rhombohedral Pb$_{3}$CdS$_{2}$Se$_{2}$ in R3m, #160
functional: DFT (LDA)
direction-averaged hole mass m$_{h}$ (harmonic mean): 0.294 m₀